Calculated properties

r2SCAN meta-GGA gives PtGe on Si(111) an interface energy of 0.08 J/m².
r²SCAN+rVV10 gives the cubic TaIr₃(100)/tetragonal TmOI(001) interface a shortest distance across of 2.88 Å and an interface dipole of 1.21 eV.
r²SCAN+rVV10 predicts that the cubic ZrIr₃(100)/cubic Yb(100) interface has a work of separation of 3.96 J/m² and a shortest distance across of 2.83 Å.
HSE06 hybrid DFT gives interstitial F at the Ti₃SiC₂(0001)/4H-SiC(0001) interface (3.05 × 10¹⁴ atoms per square centimeter) (remark: a lone dopant may differ; an idealized interface; the same calculation in r2SCAN failed its lab check on Si and Ge) a shift of the electron barrier (doped less clean) of -0.50 eV.
r2SCAN meta-GGA gives 6H-SiC(0001̄) with a TiB₂ overlayer an interface energy of 1.42 J/m².
r²SCAN with HSE06 band edges predicts that β-Ga₂O₃(001) with a Zr₂Cu overlayer (remark: this method failed its lab check) has an electron barrier of -0.13 eV and a hole barrier of 4.32 eV.
r²SCAN+rVV10 predicts that Fe2P-structured Pd₂Si(112̄1) covered by CuZn(110) has a work of separation of 2.97 J/m², a work of adhesion (at most twice the metal's surface energy) of 2.97 J/m², a contact angle of 33 degrees and a spacing of 1.80 Å.
r²SCAN+rVV10 with HSE06 band edges gives the cubic CsCl(110)/orthorhombic SrZnO₂(001) heterojunction a valence offset (film less substrate) of -1.59 eV and a conduction offset (film less substrate) of 1.15 eV.